Simulation summary

| compound | symmetry | theory | result |
|---|---|---|---|
| Au1 C2 Si1 V4 | P-6m2, #187 | r²SCAN | unscreened free-electron (Drude) plasma energy 3.45 eV; lowest bare plasma energy over all polarisations 3.04 eV; first (lowest) plasmon energy 13.23 eV; plasmonic FOM (−Re ε/Im ε) at 633 nm 0.27; solar-weighted absorptance of an optically thick sample 41 %; T$_{vis}$ of a 10 nm film 25 % |
| Ag1 C2 Li2 O6 | P-1, #2 | r²SCAN shifted to the HSE06 gap | long-wavelength index of refraction 1.88; optical dielectric constant 3.54; refractive index at a wavelength of 589 nm 2.11; long-wavelength birefringence 0.543; double refraction for 589 nm light 0.875; E$_{onset}$ (direct absorption, α = 1/μm) 2.21 eV |
| Cl6 In2 Mn1 Tl2 | C2/m, #12 | r²SCAN+U+rVV10 | magnetization M 0.0 μ_B/atom |
| Gd1 O12 P4 Rb1 | P2$_{1}$/c, #14 | r²SCAN | DOS effective mass m$_{d}$* of the conduction band 45 mₑ; effective density of states in the conduction band at room temperature 7.6e+21 cm⁻³; gap to the next-higher conduction band in the same spin channel 0.00 eV; energy separation to the opposite-spin conduction band minimum 0.97 eV; hole effective mass 31 mₑ; valence band DOS mass 13 mₑ |
| Ge2 La3 Pd1 Sn3 | P-62m, #189 | r²SCAN | reflectance trough wavelength 480 nm; dip reflectivity R$_{dip}$ 50 % |
| Ge1 Rh2 Zn2 | P4/mbm, #127 | r²SCAN | Ge 4p orbital occupancy per atom 2.9; centre of gravity of the occupied Ge 4p states with respect to the Fermi energy -4.50 eV |
| As2 Ba1 O8 Zr1 | P-3, #147 | r²SCAN shifted to the HSE06 gap | long-wavelength index of refraction 1.75; optical dielectric constant 3.07; refractive index at a wavelength of 589 nm 1.78; long-wavelength birefringence 0.033; double refraction for 589 nm light 0.034; ν$_{d}$ 47 |
| As2 Cl1 Nd5 O10 | C2/m, #12 | r²SCAN | electron mass parallel to the c-axis 0.73 mₑ; electron effective mass m* parallel to the reciprocal axis a* 0.85 mₑ; electron effective mass along b 0.93 mₑ |
| Ge3 La6 Se2 Te1 | C2/m, #12 | r²SCAN+rVV10 | reflectance trough wavelength 590 nm; dip reflectivity R$_{dip}$ 30 % |
| Mg3 Rh4 Y1 | P4/mmm, #123 | r²SCAN | plasma energy ħω_p 5.57 eV; rms band velocity at the Fermi level 6.37 ×10⁵ m/s; product of electrical resistivity ρ and carrier mean free path λ 10.4 ×10⁻¹⁶ Ω m²; minimum plasma energy ħω_p 5.49 eV; maximum Drude plasma frequency 5.61 eV; ρλ along the most favorable axis 10.4 ×10⁻¹⁶ Ω m² |
| Ag2 Bi1 Sb1 Se4 | Imma, #74 | r²SCAN | E above hull 18 meV/atom; cohesive energy of the solid 2.85 eV/atom; D$_{calc}$ 7.34 g/cm³; ΔH$_{f}$ (incl. SOC) -0.227 eV/atom |
| Mo1 O4 V1 Zn1 | C2/c, #15 | r²SCAN+U | d$_{NN}$(Zn–O) 1.97 Å; d$_{NN}$(V–O) 2.01 Å; d$_{NN}$(Mo–O) 2.12 Å |